Simulation summary

r2SCAN ΔSCF on r2SCAN+rVV10 geometries run on hydroxylated (0001) surface of hexagonal La2O3 with 10.0 OH groups per nm², C atom (in C7H12HfNO; bonded to 3 H and N; one of 2 alike) of the adsorbed product of the step O-Hf(C5H5)(NMe2)2* + H2O → O-Hf(C5H5)(NMe2)(OH)* + HNMe2 (earlier: HfCp(NMe2)3 binds at O-H and loses NMe2 as HNMe2), coverage = 0.83/nm2 (remark: not checked against measurements; one of several forms of this termination; the surface is metastable, as it has a lower form; the product may have lower forms) finished: C 1s core-electron binding-energy shift excluding final-state screening, relative to C coordinated by 3 H and N in gas-phase HfCp(NMe₂)₃ = -0.53 eV
r2SCAN ΔSCF on r2SCAN+rVV10 geometries run on Si(111), with one OH on each top Si atom, C atom (in C3H9Si; bonded to 3 H and Si; one of 3 alike) of the adsorbed product of the step O-H* + SiMe3(NMe2) → O-SiMe3* + HNMe2, coverage 0.87 per nm² (remark: not checked against measurements; an idealized termination; the product may have lower forms) finished: initial-state contribution to the C 1s core-level shift relative to C bonded to 3 H and Si in gas-phase SiMe3(NMe2) = 0.01 eV
r2SCAN ΔSCF on r2SCAN+rVV10 geometries run on Si0.5Ge0.5(100), with OH on each dimer's Si and H on its Ge, on alternate sides of the row, C atom (in C4F6; bonded to 2 F and C) of reacted hexafluorobutadiene (inserted into a surface Ge-Si bond), coverage 0.82 per nm² (remark: not checked against measurements; one random arrangement of the alloy; other products may be lower) finished: initial-state C 1s CLS vs. C with 2 F and one C as nearest neighbors in C4F6 vapor = -0.43 eV